Computed values

* AgMgBe2AlTe5 in P1: a fit to the RPA's screening (on r2SCAN's bands) inverse range of the screening 1.17 Å⁻¹
* Cd2GeTe4 in I-4, tetragonal: a fit to the RPA's screening (on r2SCAN's bands) inverse range of the screening 1.15 Å⁻¹
* MgPtO3 in R-3, rhombohedral: a fit to the RPA's screening (on r2SCAN's bands) inverse range of the screening 1.43 Å⁻¹
* CsGe2Br5 in P1: a fit to the RPA's screening (on r2SCAN's bands) inverse range of the screening 1.12 Å⁻¹
* tantalum dioxybromide in Cmcm, orthorhombic: a fit to the RPA's screening (on r2SCAN's bands) inverse range of the screening 1.23 Å⁻¹
* monoclinic bismuth titanate: a fit to the RPA's screening (on r2SCAN's bands) inverse range of the screening 1.38 Å⁻¹
* ZnGa4Se5 in P-3m1: a fit to the RPA's screening (on r2SCAN's bands) inverse range of the screening 1.21 Å⁻¹
* inverse perovskite strontium lithium hydride: a fit to the RPA's screening (on r2SCAN's bands) inverse range of the screening 1.24 Å⁻¹
* Na2CuAsS4 in I-4, tetragonal: a fit to the RPA's screening (on r2SCAN's bands) inverse range of the screening 1.18 Å⁻¹
* strontium amide in P21/c, monoclinic: a fit to the RPA's screening (on r2SCAN's bands) inverse range of the screening 1.28 Å⁻¹
* SrTa2Si4O14 in Cm, monoclinic: a fit to the RPA's screening (on r2SCAN's bands) inverse range of the screening 1.30 Å⁻¹
* sodium trioxovanadate(V) in R3c, rhombohedral: a fit to the RPA's screening (on r2SCAN's bands) inverse range of the screening 1.37 Å⁻¹
* Ga3AsS3 in Cm, monoclinic: a fit to the RPA's screening (on r2SCAN's bands) inverse range of the screening 1.24 Å⁻¹
* MgAl2SnP4 in I-4: a fit to the RPA's screening (on r2SCAN's bands) inverse range of the screening 1.19 Å⁻¹
* Si16C17 in P31m, trigonal: a fit to the RPA's screening (on r2SCAN's bands) inverse range of the screening 1.42 Å⁻¹
* magnesium germanium nitride in I-42d, tetragonal: a fit to the RPA's screening (on r2SCAN's bands) inverse range of the screening 1.38 Å⁻¹
* rhombohedral perovskite BiAlO3: a fit to the RPA's screening (on r2SCAN's bands) inverse range of the screening 1.42 Å⁻¹
* Pb3Hf2S7 in Cmc21, orthorhombic: a fit to the RPA's screening (on r2SCAN's bands) inverse range of the screening 1.24 Å⁻¹
* cadmium germanium nitride in Pna21, orthorhombic: a fit to the RPA's screening (on r2SCAN's bands) inverse range of the screening 1.38 Å⁻¹
* NaCuAl2Te4 in C2/m: a fit to the RPA's screening (on r2SCAN's bands) inverse range of the screening 1.13 Å⁻¹
* silver(I) bromide in P4/nmm, tetragonal: a fit to the RPA's screening (on r2SCAN's bands) inverse range of the screening 1.31 Å⁻¹
* HfOBr2 in Immm: a fit to the RPA's screening (on r2SCAN's bands) inverse range of the screening 1.23 Å⁻¹
* zincblende zinc(II) oxide: a fit to the RPA's screening (on r2SCAN's bands) inverse range of the screening 1.39 Å⁻¹
* Cs3SrSiS4I in P21/c, monoclinic: a fit to the RPA's screening (on r2SCAN's bands) inverse range of the screening 1.18 Å⁻¹